DFT results

r²SCAN+rVV10 gives a surface O atom (bonded to H and 3 Y; 0.2 Å above the adsorbate-free surface's top heavy atom) beside reacted HBr (split into Br (on Y) and H (on O)) on bare (111) slab of bixbyite-phase Y2O3 (0.52 nm⁻² coverage) (remark: other products may be lower) an oxygen–hydrogen bond length of 0.96 Å, a minimum bond distance r_min(O–Y) of 2.39 Å and a longest O–Y bond of 2.42 Å.
r²SCAN+rVV10 predicts that an O atom (bonded to H and C; accepting an H bond from O, donating 2 H bonds to O) of intact adsorbed 2,2,6,6-tetramethyl-3,5-heptanedione (enol) on OH-terminated amorphous Al2O3 (7.2 OH nm⁻²) (0.45 nm⁻² coverage) (remark: one small patch, and a learned potential made the glass; the surface is metastable, as it has a lower form) has an oxygen–hydrogen bond length of 1.00 Å, an oxygen–carbon bond length of 1.31 Å, a H···A distance as acceptor A in O–H···A of 1.96 Å, a shortest H···acceptor distance for H-bonds donated to O of 1.74 Å and a height above the topmost non-hydrogen atom of the adsorbate-free surface of -0.3 Å.